Calculated properties

compound & case & theory & Si-O bond distance (bond to the leaving group) [Å] & imaginary frequency magnitude [cm-1] \\
\hline
second transition state in the aqueous cleavage of the Si-O bond of Si(CH3)(OH)2-OSiH3 (a cluster model of a low-k organosilicate) by two HF & 3 further explicit waters, etchant at 1 mol/L, its parts already together, associative path; at this point: 3 H transfers & B3LYP-D4/C-PCM & 1.874 & 536 \\